Computed values

Ta<sub>8</sub>RbC<sub>4</sub>O<sub>2</sub>Se<sub>6</sub> (space group P-3m1) was studied in r²SCAN, where its density equals 7.89 g/cm³, its cohesive energy equals 6.69 eV/atom and its states at Fermi level equals 0.215 per eV per atom.